DFT results

According to r2SCAN-D4/SMD//B3LYP-D4, water attack facilitated by H3PO4(aq) on the SiN_x model cluster Si(NH2)2(OH)-N(SiH3)2 with rupture of the Si–N bond (1 M etchant, 3 more waters treated explicitly, associative channel) (remark: this method missed its lab check) has a free energy of adduct intermediate IM3 with respect to the isolated reactants at 25 °C of -51.4 kJ mol⁻¹, a ΔG of adduct intermediate IM4 with respect to the separate reactants at 25 °C of -58.6 kJ mol⁻¹, a ΔG of TS5 (Si–O cleavage) vs. separated reactants at 25 °C of -23.2 kJ mol⁻¹, a Gibbs free energy of the fifth intermediate (adduct) relative to the separated reactants at 25 °C of -56.3 kJ mol⁻¹, a Gibbs energy of the sixth transition state relative to the separated reactants (Si-O forms, 25 °C) of -18.2 kJ/mol and a relative free energy ΔG of the adduct intermediate Int6 at 25 °C with the separated reactants taken as zero of -29.7 kJ mol⁻¹.